Within CCSD(T)//ωB97X-D3(BJ), the gas-phase ion-pair formation e⁻ + MoO2(NEtMe) → MoO(NEtMe)⁺ + O⁻ + e⁻ (remark: not checked against measurements; some of this molecule's thresholds have a large triples correction) is found to have a thermochemical threshold energy at 0 K of 12.52 eV.

Within harmonic transition-state theory on rev-vdW-DF2, Pt(CH3)2(CO)2(ads) → Pt(CH3)2(CO)(ads) + CO(ads) on Pt(111) (remark: this method missed its lab check on barriers) is found to have a log10 of the forward rate constant in s⁻¹ (200 °C) of 12.1, a log10 of the forward rate constant in s⁻¹ (300 °C) of 12.3, a log10 of the forward rate constant in s⁻¹ (400 °C) of 12.5, a log10 of the backward rate constant in s⁻¹ (300 °C, per site at unit coverages) of 9.2 and a log10 of the reaction probability per collision from the gas (300 °C) of 0.0.

Within RPBE on r2SCAN+rVV10 geometries, one Pd atom adsorbed on a freestanding 1H-MoS2 monolayer bearing one upper-surface V_S, at 6% biaxial tension (remark: not checked against measurements; from below, a trap on the path costs more to leave) is found to have a barrier to pass through the sheet from where it lands (from above) of 2.64 eV and a barrier to pass through the sheet from where it lands (from below) of 0.77 eV.

Within RPBE on rescaled rev-vdW-DF2 geometries, near-surface F out-diffusion in Nb(110) (from the preferred subsurface site in the top 2.15 Å to the preferred adsorption site, at 1.6 F atoms per nm²) (remark: not checked against measurements) is found to have an overall barrier (without zero-point energy) of 0.21 eV.

Within rev-vdW-DF2, Mo(N(CH3)2)4 adsorbed on Si-terminated tetragonal MoSi2(112) precovered with 4.8 CH3 per nm² (A = 1.65 nm²) is found to have a net Bader charge on the adsorbate of 0.34 e, a work function change on adsorption of -1.18 eV and a highest harmonic wavenumber of the adsorbate of 3039 cm-1.

the gas-phase dissociative electron attachment e⁻ + CrO2H(NMe2) → Cr(O)H(NMe2)⁻ + O was studied in r2SCAN-D4//ωB97X-D3(BJ) (remark: not checked against measurements; the double hybrid and the other functionals disagree), where its thermochemical threshold energy at 0 K equals 4.58 eV.

Ti(NMe2)4 adsorbed on Ge(100)-(2×1), with one OH and one H on each dimer, and every OH on the same side of the row (coverage 0.78 per nm², reacted: split into TiC6H19N3O (with OH from the surface, unbound) and C2H6N (on Ge), 1 Ti-N bond opened) was studied in ωB97M-V//r2SCAN+rVV10 (remark: not checked against measurements; other products may be lower), where its reactive adsorption energy from the gas (negative if exothermic) equals -1.61 eV.

Within a mean-field microkinetic model on rev-vdW-DF2 (worse than guessing on published processes), thermal atomic layer deposition of Ni2Al3 on Al-terminated Ni2Al3(10-11) using Ni(CH2CHCH2)2 followed by Al(CH3CH(CH2)CH3)3 (doses: 10 Pa for 2 s then 100 Pa for 10 s, with 5 s purges) (remark: this model missed its lab check; growth from the precursor alone may be false; the precursor already loosens a ligand as it lands; the model has no sink for the precursor's carbon, so any that stays limits growth; no growth of Ni2Al3, with solid C favoured; that may be false, as this functional puts deposition too far uphill; the co-reactant alone keeps depositing its own metal; not yet steady) is found to have a net Al growth per cycle (100 °C) of 0.00 atoms/nm² and a net Ni growth per cycle (100 °C) of 0.00 atoms/nm².

An unsupported nanowire of diameter 0.76 nm with its axis along [100], made of AlSc in Pm-3m (wire stoichiometry Al4Sc4, 8 atoms in the 1D unit cell) was studied in r2SCAN meta-GGA (remark: magnetic here, unlike the bulk, perhaps spuriously; a lower magnetic state may have been missed), where its largest atomic magnetic moment equals 0.20 μB, its lowest atomic magnetic moment (negative if opposed to the largest) equals 0.00 μB and its net sum of the atomic magnetic moments (per 8-atom cell) equals 0.69 μB.

A (650)-oriented surface of iridium in Fm-3m (off-cut from (110), not reconstructed) was studied in DFT (PBEsol) (remark: not checked against measurements), where its surface energy equals 3.4 J/m2.

Within ωB97M-V/C-PCM//B3LYP-D4, the aqueous cleavage of the Ge-Si bond of Ge(OH)2-Si on an edge of a ten-atom cage cut from silicon and capped with H, as on a (100) face, with Si elsewhere (a cluster model of SiGe) by water (microsolvated by 3 additional waters, in pure water, direct adduct-free channel) (remark: this method missed its lab check; the change with temperature is unreliable; rough, as its top isn't a saddle; ωB97M-V's barriers for Ge and SiGe are far above those from measured etch rates) is found to have a log10 of the Eyring rate per bond in s⁻¹ (80 °C, in pure water) of -9.1 and a log10 of the Eyring rate per bond in s⁻¹ (160 °C, in pure water) of -6.8.

An Ag interstitial defect (Ag_i) in HZO in Cmmm was studied in HSE06 hybrid DFT (remark: a further charge may be stable; a lower state may be missing; the carriers may be the host's own; this method missed its lab check), where its highest stable charge equals 3 e and its lowest stable charge equals -1 e.